Li on C's site in Si2CN4 in Aea2 was studied in G0W0@r²SCAN + r²SCAN relaxation energies (remark: an unsure finite-size correction; the host's gap may be too narrow; not converged with the cell's size; not checked against measurements), where its transition level above valence band (+3/+2) equals 1.65 eV. K adatom on freestanding monolayer 1T-HfSe2 was studied in rev-vdW-DF2 (remark: a shallow level, mostly set by the cell's size; depends on the cell's size; such values missed their lab check), where its transition level above valence band (+1/0) equals 0.38 eV, its transition level below conduction band (+1/0) equals 0.18 eV and its transition level relative to the vacuum level (+1/0) equals -5.31 eV. Within DD-r²SCAN, Sn at the Hf position adjacent to C at the O position in monoclinic HfO2 (on the O site with 4 Hf neighbours at a mean 2.20 Å, net spin 2 μB at charge 0 and 1 μB at charge -1, in a metastable form at charge 0) (remark: one charge is never the lowest (negative U)) is found to have a transition level above valence band (0/-1) of 3.12 eV and a transition level below conduction band (0/-1) of 3.46 eV. An interstitial H atom adjacent to a Zn vacancy in ZnO (net spin 1 μB at charge 0 and 0 μB at charge -1) was studied in r2SCAN meta-GGA (remark: depends on the cell's size; this method missed its lab check), where its transition level above valence band (0/-1) equals 0.21 eV and its transition level below conduction band (0/-1) equals 1.05 eV.